Computed values

Calculations on the bcc Mo Σ9(114)[1-10] symmetric tilt grain boundary containing interstitial O (one O atom per 0.21 nm² of boundary, pulled along its normal at 0 K with the lateral lattice held, 36-site bicrystal 4.5 Å across at its narrowest with boundaries 14 Å apart, strain counted from the clean bicrystal's length, tension positive) with PBEsol (remark: not fully relaxed) yield a normal stress at 15% elongation of 14.6 GPa.